Calculated properties

At the the Bethe-Salpeter equation for an X-ray absorption spectrum (on r2SCAN's bands) level, LaCuOS (P4/nmm) shows a X-ray absorption cross section at the first maximum of the sulfur K edge from the Bethe–Salpeter equation of 0.24 Mb.

According to r2SCAN, LaSeF (P63/mmc) has a κ_L along a at room temperature (BTE, r2SCAN) of 5.31 W/m·K, a κ_lat,b (300 K, BTE, r2SCAN) of 5.31 W/m·K, a r2SCAN BTE lattice thermal conductivity along c at room temperature of 4.91 W/m·K, a phonon mean free path at 50% cumulative lattice thermal conductivity at room temperature (BTE, r2SCAN) of 18.3 nm, a directionally averaged lattice thermal conductivity κ_l at room temperature for a monoisotopic composition (Peierls–Boltzmann equation, r2SCAN) of 5.28 W/m·K and a four-phonon contribution to the total scattering rate of heat-carrying phonons at room temperature (BTE, r2SCAN) of 13.8 %.

At the HSE06 level, Ga2Se5 (C2/m) shows a calculated energy band gap of 1.76 eV.

At the r2SCAN+rVV10 level, In4Sb3As (I-42m) shows a B_0 of 49 GPa.

At the r2SCAN level, the (0001) facet of Sn2Ti5 (R-3m) shows a vacuum work function of 3.50 eV.

According to vdW-DF3-opt2, GaSbS4 (P2/m) has a ΔH_f of -0.30 eV atom⁻¹.

According to r2SCAN, Zr3Be2B4 (C2/m) has a volume of 11.2 Å^3/atom.

According to r2SCAN+rVV10, Cu2CdSiTeSe3 (Cm) has a LTC in the direction of easiest heat flow at room temperature from the phonon Boltzmann equation at the r2SCAN level of 3.49 W/m·K.

According to r2SCAN, SnBeAg2Te4 (I-4) has a B_0 of 46 GPa.

According to r2SCAN, Ta2Zn3O8 (C2/c) has a theoretical density of 7.81 g cm⁻³, an E_hull (compound itself excluded from the hull) of 10 meV/atom and an E_coh per atom of 5.71 eV atom⁻¹.

At the optB86b-vdW level, BiSb2Te4 (R-3m) shows a ΔH_f of -0.09 eV atom⁻¹.

At the r2SCAN level, B2 cobalt monoaluminide shows a solar absorptance of a flat surface of 49 %, a luminous transmittance in daylight (200 nm film) of 0.00 %, a quasi-static Q_LSPR (−ε_1/ε_2) at 555 nm of 0.04 and a reflectance at 555 nm of 50 %.

At the HSE06 level, MgTeO4 (P2/c) (remark: without LO-TO splitting) shows a highest optical phonon frequency at Γ of 838 1/cm.

At the r2SCAN+rVV10 level, Cd8Li3 (R-3m) shows a B_0 of 52 GPa.

According to r2SCAN, the (100) surface of C16 Zr2Ni (I4/mcm) (no spin) has a surface energy of 1.97 J m⁻².

At the r2SCAN+rVV10 level, SnTlSe3 (P-1) shows a magnetic moment per atom of 0.00 Bohr magnetons per atom.

At the r2SCAN level, the (30-1) surface of Hf2ZrO (Cc) shows a surface energy of 2.08 J m⁻².

At the r2SCAN+U level, double perovskite MoLa2LiO6 shows a calculated minimum direct band gap of 1.33 eV and a calculated E_g^SOC of 1.30 eV.

At the r2SCAN level, Co2Fe8Si (C2/m) shows a shear modulus μ of 82 GPa and an elastic modulus (E) of 214 GPa.

At the r2SCAN level, Sc3PdAl3Si2 (P-62m) shows a magnetic moment per atom of 0.00 Bohr magnetons per atom.

According to HSE06+D3, CaSeO4 (I41/a) has a calculated minimum direct band gap of 6.08 eV, a theoretical density of 4.19 g cm⁻³ and an E_hull (compound itself excluded from the hull) of -113 meV/atom. Experimentally, CaSeO4 (I41/a) has a density of 3.93 g/cm³ (tetragonal).

At the r2SCAN+rVV10 level, Zr3Te2 (I4/mmm) shows a volume of 25.6 Å^3/atom.

According to Meep, on r2SCAN, NdMg4Ga2 (P42/mnm) has a WGP ER (λ = 365 nm) of 28.8 dB and a WGP transmission T (λ = 365 nm) of 70 %.

At the r2SCAN level, the (111) surface of AgHgTeF (Pmma) shows an IP of 4.92 eV.